{"formula": "amorphous SiO2 surface with an OH density of 4.1 nm⁻²", "case": "inhibitor layer of butylphosphonic acid (bound by BuPO3H2 + OH* → PC4H10O3* + H2O), 1.45 nm² of surface per supercell", "xc": "HSE06-D3(BJ)//r²SCAN+rVV10", "remark": "r2SCAN+rVV10 missed its lab check on layers' densities and losses; one patch of a glass that a learned potential made; the reference surface relaxed to a lower form; the slab has a lower form", "saturation density of molecules, until sites are exhausted or further molecules bind over 0.6 eV more weakly than the first [molecules per nm²]": 3.4}
{"formula": "bare Ru(0001)", "case": "inhibitor layer of phenol (bound by phenol → C6H5O* + ½ H2), 1.57 nm² cell", "xc": "optB88-vdW//r²SCAN+rVV10", "remark": "r2SCAN+rVV10 missed its lab check on layers' densities and losses", "saturation density of molecules, until sites are exhausted or further molecules bind over 2.0 eV more weakly than the first [molecules per nm²]": 2.5}
{"formula": "amorphous HfO2 surface with an OH density of 6.7 nm⁻²", "case": "inhibitor layer of 1,2,4-triazole (bound by triazole + OH* → C2H2N3* + H2O), 1.19 nm² of surface per supercell", "xc": "optB88-vdW//r²SCAN+rVV10", "remark": "r2SCAN+rVV10 missed its lab check on layers' densities and losses; one patch of a glass that a learned potential made", "saturation density of molecules, until sites are exhausted or further molecules bind over 0.8 eV more weakly than the first [molecules per nm²]": 4.2}